Computed values

With ωB97M-V//r2SCAN+rVV10 with a CCSD(T) cluster correction, we obtain for the etch step (*O)3Si(OH) + HF(g) + NH3(g) → (*O)2SiF(OH) + *OH + NH3(g) (HF breaking the Si-O back bond, with NH3 as the proton's relay) on amorphous SiO2 with 4.1 OH per nm² (at a site where one Si atom starts bonded to O at 1.59, O at 1.61, O at 1.64, O at 1.65 Å, 1.45 nm² cell) (remark: not checked against measurements; one patch of a glass that a learned potential made; one site of one small amorphous model; the surface is metastable, as it has a lower form) a reaction energy (from the separated reactants to the separated products) of -1.28 eV, a reaction energy (from the separated reactants to the adsorbed products, before desorption) of -2.08 eV and a desorption energy of the gaseous product of 0.80 eV.
Calculations on the reaction F(g) → F(surface) on bare Au(100) following fluorine adsorption, 8.9 × 10¹⁴ cm⁻² F added (simulation cell with a 1.34 nm² cross-section parallel to the surface) with r2SCAN+rVV10 (remark: this method missed its lab check; a rebuilt layer, which a real surface needn't reach) yield a mean reaction energy (from zero up to this coverage) of -2.85 eV.
Calculations on the recoil ejection of W from the surface of initially clean W(110) surface with O at a coverage of 7.1 × 10¹⁴ cm⁻² (outward kick perpendicular to the surface on the W atom (10 W-W plus 2 W-O surface bonds, 1.15 Å below the top atom), 0.85 nm² supercell at 0 K, one trajectory after 14.09 eV recoil) with r2SCAN molecular dynamics yield a kinetic energy of the W along the normal (at 140.06 fs) of 1.61 eV, a kinetic energy of the W along the normal (at 182.01 fs) of 1.11 eV, a kinetic energy of the W along the normal (at 232.31 fs) of 0.84 eV and a kinetic energy of the W along the normal (at 286.3 fs) of 0.73 eV.
Calculations on the reaction Cd(Me2amd)2* → Cd vacancy + Cd(Me2amd)2(g) (Me2amd = N,N'-dimethylacetamidinate) at a top Cd atom (originally bonded to 7 F) on CdF2 (111) (simulation cell with a 1.50 nm² cross-section parallel to the surface) with RPBE//r2SCAN+rVV10 (remark: not checked against measurements; a state may be metastable) yield a desorption energy of the etch product of 0.33 eV.
With HSE06 on r2SCAN geometries, we obtain for a Zn atom (bonded to 5 O; to 4 O without the defect; 3.92 Å from the defect) at an O vacancy holding one H (charge +1; as H on metal; the missing O was bonded to 1 In, 1 Ga and 1 Zn; nearest metals Zn at 1.8 Å, In at 2.0 Å, Ga at 2.5 Å, Ga at 3.3 Å and In at 3.7 Å) in amorphous InGaZnO4 quenched at 3 K/ps (remark: such values missed their lab check; a learned potential made the glass; the sign means little, as η is near 1) a quadrupole coupling C_Q of ⁶⁷Zn of -6.6 MHz.
Calculations on a surface Mo atom (bonded to 10 Mo, and to Cl of the adsorbate; 0.1 Å above the adsorbate-free surface's top heavy atom; one of 2 alike) beside intact adsorbed SiMeCl3 on uncovered (110) face of molybdenum (coverage = 0.89/nm2) with PBEsol ΔSCF on r2SCAN+rVV10 geometries (remark: its lab check passed, but had no case like this; at best metastable, as a reacted form is lower) yield a core-level Mo 3d5/2 binding energy (from the Fermi level, calibrated to one measured line) of 227.73 eV and a core-level Mo 3d5/2 binding-energy shift (relative to the substrate's own line) of -0.16 eV.
With RPBE on rescaled r2SCAN geometries, we obtain for the Ru-C pair (Ru on Cu's site and interstitial C) in CuAl2 (I4/mcm) (θ phase structure, 96-site supercell, 3.92 Å apart, sharing 1 host neighbour, C beside 4 Al) (remark: not checked against measurements; may not be converged with the k-mesh) a binding energy (positive if they attract) of 0.073 eV.
Calculations on one triplet O2 molecule in amorphous Ta2O5 with r2SCAN on r2SCAN+rVV10 geometries (remark: not checked against measurements; a learned potential made the glass; the search can miss sites where the gas takes an electron or reacts) yield a solution energy at the lowest site (from the free gas, negative if bound, median over 5 cells) of 0.28 eV.